Simulation summary

Q: What does r2SCAN give for the (010) surface of La2Pd5Cu5 (Pmmm)?
A: The γ<sub>surf</sub> is 1.45 J/m^2.

Task: estimate the r2SCAN result for the Ca<sub>4</sub>Ga<sub>2</sub>N (100) surface (I4<sub>1</sub>/amd).
Answer: γ<sub>surf</sub> 0.79 J/m^2

Q: What does r2SCAN give for the UV<sub>2</sub>O<sub>6</sub> (11-22) surface (P-31m)?
A: The γ<sub>surf</sub> is 1.16 J/m^2.

Q: What does r2SCAN give for the ScSi<sub>3</sub> (130) surface (Cmcm)?
A: The γ<sub>surf</sub> is 1.18 J/m^2.

Task: estimate the r2SCAN+rVV10 result for the CdSe<sub>2</sub>O<sub>5</sub> (11-1) surface (C2/c).
Answer: γ<sub>surf</sub> 0.33 J/m^2

Q: What does PBEsol give for the Zr<sub>6</sub>Pd<sub>7</sub>Al<sub>16</sub> (111) surface (Fm-3m)?
A: The γ<sub>surf</sub> is 1.75 J/m^2.

Q: What does r2SCAN+rVV10 give for the Al<sub>4</sub>(P<sub>2</sub>S<sub>6</sub>)<sub>3</sub> (001) surface (C2)?
A: The γ<sub>surf</sub> is 0.14 J/m^2.

Task: estimate the r2SCAN result for the (103) surface of mercury beryllium telluride HgBeTe2 (I-42d).
Answer: γ<sub>surf</sub> 0.37 J/m^2

Task: estimate the r2SCAN+rVV10 result for the ordered Mg<sub>0.5</sub>Hg<sub>0.5</sub>O (01-12) surface (R-3m).
Answer: γ<sub>surf</sub> 0.70 J/m^2

Q: What does r2SCAN give for the ordered Hf<sub>0.5</sub>Ti<sub>0.5</sub>Rh (110) surface (P4/mmm)?
A: The γ<sub>surf</sub> is 1.96 J/m^2.

Q: What does r2SCAN give for the Ba<sub>2</sub>GdMoO<sub>6</sub> (20-1) surface (I4/m)?
A: The γ<sub>surf</sub> is 0.99 J/m^2.

Q: What does r2SCAN+rVV10 give for the (112) surface of Pb18PdTiO22 (I4) (remark: may be polar)?
A: The γ<sub>surf</sub> is 0.58 J/m^2.

Task: estimate the r2SCAN result for the Mg<sub>16</sub>Ti<sub>7</sub>GeO<sub>32</sub> (22-1) surface (C2).
Answer: γ<sub>surf</sub> 1.24 J/m^2

Q: What does r2SCAN give for the HfMo<sub>2</sub> (11-22) surface (P6<sub>3</sub>/mmc)?
A: The γ<sub>surf</sub> is 2.93 J/m^2.

Task: estimate the r2SCAN result for the PrRhIn<sub>2</sub> (170) surface (Cmcm).
Answer: γ<sub>surf</sub> 0.98 J/m^2

Task: estimate the r2SCAN result for the (10-1) surface of Mg2NbN3 (C2/m).
Answer: γ<sub>surf</sub> 1.16 J/m^2

Task: estimate the r2SCAN result for the Cu<sub>3</sub>Au<sub>4</sub>Al (114) surface (I4/mmm).
Answer: γ<sub>surf</sub> 1.11 J/m^2

Task: estimate the r2SCAN+rVV10 result for the CaZrNi<sub>2</sub>As<sub>2</sub> (0001) surface (P-3m1) (no spin).
Answer: γ<sub>surf</sub> 1.44 J/m^2

Q: What does r2SCAN+rVV10 give for the ordered Hg<sub>0.5</sub>Cd<sub>0.5</sub>Se<sub>0.5</sub>S<sub>0.5</sub> (01-15) surface (R3m) (remark: may be polar)?
A: The γ<sub>surf</sub> is 0.54 J/m^2.

Task: estimate the r2SCAN+rVV10 result for the Sr<sub>2</sub>NiGa (0001) surface (R3m) (no spin).
Answer: γ<sub>surf</sub> 0.37 J/m^2

Q: What does r2SCAN give for the Rb<sub>4</sub>ThO<sub>4</sub> (10-1) surface (C2/m)?
A: The γ<sub>surf</sub> is 0.21 J/m^2.

Q: What does r2SCAN+rVV10 give for the ordered Hg<sub>0.125</sub>Cd<sub>0.875</sub>Te (110) surface (F-43m)?
A: The γ<sub>surf</sub> is 0.36 J/m^2.

Q: What does r2SCAN give for the (11-20) surface of AlSiCN (P3m1)?
A: The γ<sub>surf</sub> is 1.29 J/m^2.

Task: estimate the r2SCAN result for a kesterite Ag2ZnGeS4(110) slab.
Answer: γ<sub>surf</sub> 0.56 J/m^2